- diamond cubic Si (Fd-3m), N_i center, total magnetic moment 0 μB for q = +1 and 1 μB for q = 0: HISS configuration-coordinate difference ΔQ between the q = +1 and q = 0 equilibrium geometries 1.72 amu^½ Å, maximum ionic displacement between the +1 and 0 charge states 0.30 Å
- EtOH adsorbed on a free monolayer of MoS2, coverage 0.72 per nm², intact: RPBE-D3//r2SCAN+rVV10 (remark: not checked against measurements) energy of adsorption, negative when adsorption is favorable -0.30 eV
- wurtzite AlN with 2.08% of the anions replaced by P, relaxed lattice, Al48PN47 simulation cell: r2SCAN static dielectric constant perpendicular to c at fixed strain 7.93, κ33 (static, fixed strain) 9.43
- low-density a-InGaZnO4 model with ρ = 4.75 g·cm⁻³, Zn atom (bonded to 4 O; 3.91 Å from the defect) at interstitial H (charge -1; as H on metal; nearest metals Ga at 1.5 Å, Ga at 3.6 Å, Ga at 3.6 Å and Zn at 3.9 Å): HSE06 on r2SCAN geometries (remark: such values missed their lab check; a learned potential made the glass; usually not the lowest form at this charge) nuclear quadrupole coupling constant C_Q of ⁶⁷Zn -22.7 MHz
- clean (111) surface of copper, full inhibitor layer of aniline (bound by aniline → C6H6N* + ½ H2), 5.4 molecules per nm² in a 1.48 nm² surface cell: r2SCAN+rVV10 (remark: this method missed its lab check on layers' densities and losses; the full layer is unfavourable at 200 °C and 100 Pa) mean energy of reaction per molecule -0.32 eV, reaction energy for re-adsorption of the most weakly bound molecule -0.03 eV
- dehydrated amorphous SiO2 with 1.4 free OH groups per nm² and strained, exposed Si atoms, tetrakis(ethylmethylamido)hafnium adsorbed, 1.45 nm² surface unit cell, gas-phase pressure of 10 Pa: transition-state theory on ωB97M-V//r2SCAN+rVV10 (remark: not checked against measurements; one patch of a glass that a learned potential made; the slab has a lower form) log10 θ_mol,eq (fractional, non-reactive) at 250 °C 0.0
- HF on Co(0001): rev-vdW-DF2 adsorbate F–H bond length 0.95 Å
- InGaZnO4 (R3m) with [Al_Zn] = 4.9×10²⁰ cm⁻³ (4% of all Zn sites), Ga and Zn ordered into separate layers, periodic impurities in the neutral charge state, lattice vectors from r2SCAN before doping, SOC off: LAK on r2SCAN geometries (remark: the same calculation in HSE06 missed its lab check) Fermi energy EF above the valence-band maximum (VBM) 2.751 eV, doping-induced increase in optical bandgap 0.776 eV, electron optical effective mass 0.360 m_0, bare free-carrier plasmon energy 1.37 eV
- germanium (space group Fd-3m) substitutionally doped with nitrogen to 8.1×10²⁰ atoms/cm³ (1.85 atomic percent), periodic neutral impurities, r2SCAN lattice of the undoped host, spin-orbit coupling neglected, conduction band minimum taken at the L point: HSE06 on r2SCAN geometries (remark: not checked against measurements; the band edge that is followed isn't the host's outermost in this method) calculated bandgap of the undoped material 0.752 eV
- 4-layer stack of H-MoTe2 in AbA BcB CaC AbA stacking, stacking listed bottom to top, anions in uppercase, symmetric dual-gate doping, electronic temperature 300 K, fixed atomic positions, step = top minus bottom vacuum potential, both extrapolated to the midplane between the outermost atoms: r2SCAN+rVV10 (remark: this method missed its lab check) electrostatic potential step at p = 3×10¹³ cm⁻² -17.6 mV, electrostatic potential step at p = 1×10¹³ cm⁻² -65.0 mV, electrostatic potential step at p = 0.3×10¹³ cm⁻² -122.4 mV, potential step at zero carrier density -157.7 mV, potential step at an n-type carrier density of 0.3×10¹³ cm⁻² -128.6 mV, potential step at an n-type carrier density of 1×10¹³ cm⁻² -77.8 mV
- Cl_O in W(110)/m-HfO2(010)/W(110) (O excess of 5.6 nm⁻²), site coordinated to 2 Hf and 2 W, 2.1 Å from the electrode's surface plane at interface 1, 9.4×10¹³ cm⁻²: HSE06 (remark: one site in one model; the defect moves or rebonds away from this site; includes another atom's leaving its site) number of electrons donated to the metal gate by the defect, Bader partitioning 0.53, Bader effective charge of the Cl atom (negative = electrons gained) -0.75 e
- gas-phase dissociative ionization e⁻ + GeCl2(PMe3) → GeCl(PMe3)⁺ + Cl + 2 e⁻: B2GP-PLYP-D3(BJ)//ωB97X-D3(BJ) (remark: not checked against measurements) thermochemical threshold at 0 K 9.98 eV
- Cu at the coincidence interface of Mo(110) with N-terminated TiN(111), one solute atom per 0.98 nm², matched at 14:13 surface cells, rotated by 0.8°, TiN strained by 0.2% and -2.7%: PBEsol (remark: the same calculation in r2SCAN missed its lab check; an idealized interface, with no sites tried inside the TiN; the fracture surfaces are metastable) Rice-Wang change in work of separation per solute atom, solute on the Mo fracture surface (negative if embrittling) -1.08 eV
- amorphous indium-gallium oxide (3:1 In:Ga), O atom (bonded to 4 In; 3.39 Å from the defect) at interstitial H (charge -1; as a hydroxyl; nearest metals In at 2.6 Å, In at 2.6 Å, In at 2.6 Å, In at 2.8 Å and In at 3.1 Å): HSE06 on r2SCAN geometries (remark: such values missed their lab check; a learned potential made the glass; it may ionize in a larger cell; metals trap two of the electrons, and in HSE06 such forms are almost never as stable as charge +1; includes a lasting rearrangement of the glass) ¹⁷O C_Q -3.72 MHz
- amorphous multicomponent oxide with In, Ga and Zn cations in a mole ratio of 5:1:6, Zn atom (bonded to 4 O at 1.94 to 2.03 Å), quenched sample no. 1, free of defects: r2SCAN with semicore states (remark: such values missed their lab check; a learned potential made the glass) nuclear quadrupole coupling constant C_Q of ⁶⁷Zn -14.0 MHz
- Ti(CH3CH(CH2)CH3)Cl3 adsorbed on Al-terminated Al3Ti(110): rev-vdW-DF2 net atoms-in-molecules (AIM) charge of the adsorbate -1.78 e, Δφ on adsorption at 1.4 nm² per adsorbate 0.04 eV, harmonic ν_max of the adsorbate 2999 cm^-1
- a free-standing (001) film of 6 cation layers cut from polar orthorhombic (Pca21) HfO2, polar axis c, 1×2 cell, with 2 × (OH⁻ added on the positive face and H⁺ added on the negative face), doped with 1 Be for Hf and 1 O vacancy per 52 Å² cell, dopants in the outermost cation layer at the polarization's negative face: r2SCAN on r2SCAN+rVV10 geometries (remark: the same calculation in r2SCAN+rVV10 missed its lab check; includes a lasting rearrangement of the host; the doped film is only metastable with the dopants in the middle) segregation energy from the film's middle (negative if favorable) -2.035 eV per Be
- wurtzite AlN, As_Al center, charge -1, spin 1/2, about Cs symmetry, nucleus: Al with 4 N at 1.87 to 1.88 Å, 3.2 Å from the atom with the most spin, mean of 2 alike: r2SCAN on HSE06 geometries (remark: this charge is never the stable one; the isotropic part lacks core polarization) isotropic ²⁷Al HFCC 5.55 MHz, axial part b of the aluminum-27 hyperfine interaction (A∥ = A_iso + 2b) 0.60 MHz
- Kr + Kr system (two neutral atoms in free space), lowest-lying state found, measured from the free-atom dissociation limit: scalar-relativistic CCSD(T) (remark: the same calculation in r2SCAN missed its lab check on noble gases' repulsion below 80 eV) two-body interaction energy at 1.2 Å separation 90.79 eV, two-body interaction energy at 1.3 Å separation 64.90 eV, two-body interaction energy at 1.4 Å separation 47.85 eV, two-body interaction energy at 1.5 Å separation 36.34 eV, two-body interaction energy at 1.6 Å separation 27.82 eV, two-body interaction energy at 1.8 Å separation 15.73 eV
- dissociation of RuO2I2 into RuOI2 and O in the gas phase: B2GP-PLYP-D3(BJ)//ωB97X-D3(BJ) (remark: not checked against measurements; a ground state's spin is unsure) bond dissociation energy (BDE) at 0 K 4.57 eV
- additional iridium atom in the amorphous Cu50Ta50 matrix, seeded in the largest open-volume sites and relaxed, site-averaged: r2SCAN (remark: this method missed its lab check; a learned potential made the glass; other atoms move most in some hops; single hops understate the barrier to diffusion) min Em (single hop) 1.65 eV
- charge-compensated Ba-doped tetragonal HfO2 (P42/nmc) with Ba on 3.12% of cation sites and vacancies on 1.56% of O sites, film constrained in plane to the (111) net of the polar phase, biaxially strained by +3%, own lowest-energy orientation, alloy modeled by one Hf31BaO63 SQS: r2SCAN+rVV10 (remark: the tetragonal cell is distorted, and is tetragonal only on average) Q_Bader(Ba), mean 1.55 e, Q_Bader(Hf), mean 2.73 e, Q_Bader(O), mean -1.37 e
- SiO2 on the polar faces of 4H-SiC, O atom (bonded to 2 Si at 1.59 to 1.61 Å with an angle of 153°; 4.7 Å into the amorphous SiO2 from the interface at the Si face (0001) of 4H-SiC) in a stack: PBEsol ΔSCF on HSE06 geometries (remark: atoms' shifts narrowly missed their lab check; one small model of the interface) O 1s BE shift (reference: mean peak position inside the amorphous SiO2 film) -0.27 eV, O 1s binding-energy shift in the initial-state approximation, referenced to the mean line inside the amorphous SiO2 layer -0.25 eV, total minus initial-state O 1s core-level shift (both relative to the mean line inside the amorphous SiO2) -0.02 eV
- O vacancy near the interface in HfO2/SiO2/Si(001), 0.3 Å into the Si from interface 1, the upper (001) face of Si against SiO2, total charge +1, reaction: Si-H-Si → Si-Si + H on a nearby anion: r2SCAN + transition-state theory with a kT/h prefactor (remark: one path at one site in one model; the products have a lower arrangement; not checked against measurements) log10(k_rev/s⁻¹) with zero-point energy correction at 125 °C -2.1, log10(k_rev/s⁻¹) with zero-point energy correction at 400 °C 4.3
- one Li atom on free-standing monolayer 1H-MoSe2 with one Se vacancy in the upper face: r2SCAN+rVV10 (remark: this method missed its lab check) binding energy at the global-minimum site with respect to the free atom, positive if bound 2.63 eV, energy at the most stable site relative to bulk Li -1.01 eV, energy of the lowest-energy site referenced to the adatom on the pristine sheet -1.03 eV
- hexafluoroacetylacetone (enol) adsorbed on bare monoclinic ZrO2(-111), coverage 0.75 per nm², reacted: split into C5HO2F6 (on Zr) and H (on O), 1 O-H bond opened: RPBE-D3//r2SCAN+rVV10 (remark: not checked against measurements; other products may be lower) ΔE_ads, reactive, from the gas phase (exothermic < 0) -1.95 eV
- clean (110) surface of tungsten, reaction C7H5O* + H2O → benzaldehyde + OH* at a full inhibitor layer of benzaldehyde (bound by benzaldehyde → C7H5O* + ½ H2; 2.0 per nm²), 1.48 nm² surface unit cell: r2SCAN+rVV10 H–C separation at the saddle point for the bond that forms 1.56 Å, dTS(O–H) of the bond cleaved in the reaction 1.26 Å, dTS(O–W) of the bond cleaved in the reaction 2.01 Å, C-W interatomic distance at the TS geometry (min. of 13 bonds broken in the reaction) 2.15 Å, longest of the 13 scissile C–W bond lengths in the TS geometry 2.79 Å, lower bound on the imaginary frequency of the transition state 1470 cm^-1
- anatase TiO2 (I41/amd), H_i center: r2SCAN Bader charge of the H atom in charge state +1 0.62 e
- gaseous TaEtCl2, name: dichloro(ethyl)tantalum: r2SCAN-D4//ωB97X-D3(BJ) (remark: the singlet is spin-contaminated, so the true gap may differ much; a ground state's spin is unsure) E(singlet) − E(triplet) 0.03 eV
- Ti substituting for Ni at the Σ3 (112)[1-10] symmetric tilt grain boundary in CsCl-type NiAl, solute coverage of 1.24 nm⁻²: PBEsol + Landauer transport (remark: the same calculation in r2SCAN missed its lab check on pure metals' clean boundaries; may not be converged) additional specific resistance due to the solute 0.338 fΩ m², area-normalized resistance 0.619 fΩ m², ⟨R⟩, average electron reflection probability 39.4 %, Landauer conductance divided by cross-sectional area 0.6364 ×10¹⁵ S/m²
- isolated F⁰–Rh⁰ atom pair, lowest-lying state found, measured from the free-atom dissociation limit: scalar-relativistic r2SCAN (remark: not checked against measurements) two-body interaction energy at 0.2 Å separation 7652.7 eV, two-body interaction energy at 0.25 Å separation 4742.4 eV, two-body interaction energy at 0.3 Å separation 3084.5 eV, two-body interaction energy at 0.35 Å separation 2104.9 eV, two-body interaction energy at 0.4 Å separation 1497.8 eV, two-body interaction energy at 0.45 Å separation 1095.3 eV
- β-Si3N4(0001) with 6.0 OH and 6.0 NH per nm², carrying the product of O-H* + MoO2(acac)2 → O-MoO2(acac)* + Hacac, reaction MoO2(acac)* + H2 → MoHO2* + Hacac, 1.50 nm² cell, gas at 10 Pa: transition-state theory on r2SCAN+rVV10 (remark: not checked against measurements; the slab has a lower form) base-10 logarithm of the per-site net rate in s⁻¹ at 150 °C, assuming no competing reactions -14.8, base-10 logarithm of the per-site net rate in s⁻¹ at 250 °C, assuming no competing reactions -10.6, base-10 logarithm of the per-site net rate in s⁻¹ at 350 °C, assuming no competing reactions -8.1, base-10 logarithm of the per-site net rate in s⁻¹ at 450 °C, assuming no competing reactions -6.5